First-principles data

Within DFT-r2SCAN, Zr₂TcIn in P4/mmm, No. 123 is found to have a magnetic moment of 0.00 μB per atom.
Within r2SCAN+U, Li₃Fe₅Cr₁₀O₂₄ in Cm, No. 8 (remark: without scattering by spins) is found to have a lattice thermal conductivity along the a axis at room temperature from the Boltzmann transport equation with r2SCAN+U of 27.51 W/(m·K), a b-axis κ_L at room temperature from the phonon BTE with r2SCAN+U of 28.40 W/(m·K), a κ_ph ∥ c (300 K, BTE, r2SCAN with Hubbard U) of 24.72 W/(m·K), a largest eigenvalue of κ_lat (r2SCAN+U, phonon BTE, T = 300 K) of 28.40 W/(m·K) and an average κ_L at room temperature without isotope scattering (r2SCAN+U, phonon BTE) of 27.03 W/(m·K).
Y₃BiTe₃ in P2₁/m, No. 11 was studied in r2SCAN+rVV10, where its bulk modulus B equals 41 GPa.
NaSbI₄ in P2/c, No. 13 (temperature: 600, bands: hse06, carriers: holes, doping: 19) was studied in AMSET without the carriers' screening of phonons (r2SCAN's bands fitted to HSE06's, with spin-orbit coupling), where its Seebeck coefficient calculated with AMSET at 600 K and a hole concentration of 10¹⁹ cm⁻³ equals 487 μV K⁻¹, its (S²σ)_max for hole doping (AMSET, T = 600 K) equals 1.8 μW/(cm K²), its (S²σ)_max for hole doping along the highest-PF axis (AMSET, T = 600 K) equals 2.8 μW/(cm K²), its AMSET p-type PF_best/PF_worst at 600 K and the optimal doping for the best axis equals 2.4 and its peak p-type ZT at 600 K with an assumed lattice thermal conductivity equals 0.10.
Within r2SCAN with independent particles and G0W0's gap, wurtzite ZnS (gap: G0W0, wavelength: 589, thickness: 500) is found to have a variation of the optical absorption onset with polarisation of 0.07 eV, an absorption coefficient at 589 nm of 0.00 per μm, a theoretical maximum solar cell efficiency for a film 500 nm thick of 0.1 %, a high-frequency dielectric constant ε_∞ in the independent-particle approximation of 5.03 and a ν_d of 24.1. Measurements on ZnS (phase not stated) find an electronic permittivity of 5.13.
Lu₃NiRhIn₄ in P6̄, No. 174 was studied in r2SCAN+rVV10, where its shear modulus of elasticity equals 44 GPa and its E-modulus equals 115 GPa.
the CsPO₂N₂H₄ (0 0 1) surface in P4₃2₁2, No. 96 was studied in DFT-r2SCAN, where its surface energy equals 0.17 J m⁻².
Within DFT-r2SCAN, Ce₂Ni₃ZnSi₄ in P4̄m2, No. 115 is found to have a bulk modulus B of 102 GPa.
Within r2SCAN+rVV10, Zr3SnO8 in I-42m is found to have a formation enthalpy of -3.29 eV atom⁻¹.
D023 HfAl₃ in I4/mmm, No. 139 was studied in Eliashberg theory (on r2SCAN's linear response, with PBEsol's spin-orbit correction), where its Sommerfeld coefficient γ (r2SCAN, SOC-corrected where applicable) equals 3.01 mJ/(mol K²), its anisotropic Migdal–Eliashberg critical temperature T_c (r²SCAN, SOC-corrected where applicable) equals 0.0 K, its λ equals 0.23, its superconducting transition temperature from isotropic Eliashberg theory equals 0.0 K, its product λ⟨ω²⟩ of EPC constant and mean square phonon frequency in r2SCAN, with any SOC correction equals 176 meV² and its logarithmic average phonon frequency ω_log in r2SCAN, including any spin-orbit correction equals 23.0 meV.
Fe₂Zn in P3̄m1, No. 164 was studied in DFT-r2SCAN, where its bulk modulus B equals 145 GPa.
Zn₃Al₂Te₆ in C2, No. 5 was studied in DFT-r2SCAN, where its volumetric mass density equals 5.09 g/cm^3, its energy above the lowest-energy combination of other phases equals 16 meV per atom and its energy of cohesion equals 2.85 eV atom⁻¹.